Task: estimate the r²SCAN result for an O atom (bonded to 1 In, 1 Ga and 1 Zn; 3.61 Å from the defect) at an O vacancy (charge +2; the missing O was bonded to 2 In and 2 Zn; nearest metals Zn at 2.3 Å, Zn at 3.1 Å, In at 3.1 Å and In at 3.2 Å) in a-InGaZnO4 at a low density of 5.24 g/cm³ (remark: such values missed their lab check; a learned potential made the glass).
Answer: ¹⁷O quadrupole coupling constant (C_Q) -4.96 MHz and EFG asymmetry parameter η 0.46